DFT results

When NiCo4Ga3 in P4/mmm is calculated with PBEsol+DMFT, the largest lasting moment of a d shell in the paramagnet is 0.511 μB, the largest instantaneous moment of a d shell is 1.476 μB and the mass enhancement of the quasiparticles is 1.973.

We ran HSE06 on KBrF2 in #166 (remark: doubtful: two programs disagree under PBEsol) and found that its lattice constant c is 18.28 Å.

When N in #194 is calculated with rev-vdW-DF2, the median energy of the optical transitions is 10.99 eV.

When Mn2PbAl in P4/mmm (on the lattice of Mn2GaAl) is calculated with LDA, the density of states within about 0.2 eV of the Fermi level is 0.917 states/eV per atom, the mean Fermi velocity is 2.675 10⁵ m/s, the spin polarisation near the Fermi level is -68.32 % and the largest spin moment on one atom is 1.394 μB.

We ran r2SCAN on In2Ga2Al3As7 in R3m and found that its energy of formation is -0.49 eV per atom.

When Sn2Hf3S3Se7 in #156 is calculated with TASK, the computed band gap is 1.32 eV.

When CuAsSe4 in #82 is calculated with AM05 (remark: doubtful: it includes the strain energy of another functional's geometry), the energy of formation is 0.14 eV per atom.

We ran PBEsol on SnNb2 in #194 and found that its lowest optical phonon at the zone centre (negative if imaginary) is -87.60 cm⁻¹.

We ran r2SCAN on Hg2BeMgTe4 in #156 and found that its computed band gap is 0.57 eV.

When Mo3SSe5 in #8 is calculated with r2SCAN (remark: doubtful: it includes the strain energy of another functional's geometry), the energy of formation is -0.78 eV per atom.

We ran HSE12 on UOsGa5 in P4/mmm and found that its computed band gap is 0.00 eV.

We ran PBEsol on Sn4C2TeSe in P-6m2 and found that its lowest optical phonon at the zone centre (negative if imaginary) is 46.33 cm⁻¹.

When CuPt4NiCo4 in #8 is calculated with PBEsol, the density of states within about 0.2 eV of the Fermi level is 1.016 states/eV per atom, the spin polarisation near the Fermi level is -58.17 % and the largest spin moment on one atom is 1.915 μB.

We ran HSE06 on AlLuO3 in #160 and found that its volume is 10.0 Å³ per atom.

We ran LDA on VAgS2 in #194 and found that its computed band gap is 0.00 eV.

When YZrGe in P4/nmm is calculated with MACE-MPA-0 (machine-learned potential), the lowest optical phonon at the zone centre (negative if imaginary) is 93.03 cm⁻¹.

When NiHf2Si2 in #12 (+2.4% biaxial strain in the (001) plane) is calculated with PET-OMat-S (machine-learned potential), the volume is 16.1 Å³ per atom.

When LiNiY in #51 (on the lattice of YNiCu) is calculated with HISS, the density of states within about 0.2 eV of the Fermi level is 0.436 states/eV per atom.

When TcRb3O4 in #121 (-2% uniaxial strain along [100]) is calculated with HSE06, the lattice constant c is 8.590 Å, the density is 4.012 g/cm³, the mean distance to the nearest neighbour is 2.172 Å, the shortest distance from Rb to its first shell of neighbours is 2.769 Å, the longest distance from Rb to its first shell of neighbours is 2.862 Å and the mean transverse strain is 0.981 %.

When Sc2InAgSe4 in P2/m is calculated with r2SCAN, the energy of formation is -1.28 eV per atom.

When C4H7BrClNS2 in #9 (at 2 GPa) is calculated with HSE06+D3, the lattice constant a is 14.35 Å, the lattice constant b is 5.508 Å, the lattice constant c is 11.60 Å, the density is 2.191 g/cm³, the mean distance to the nearest neighbour is 1.353 Å and the shortest distance from H to its first shell of neighbours is 1.083 Å.

When TiTa2Si2C5 in #156 (P3m1 order with 20% unlike pairs) is calculated with OFR2, the density of states within about 0.4 eV of the Fermi level is 0.330 states/eV per atom.

We ran PBEsol on V2N in #136 and found that its density of states within about 0.2 eV of the Fermi level is 0.862 states/eV per atom.

We ran LDA on AlZn2LiSe4 in #82 and found that its energy of formation is -0.86 eV per atom.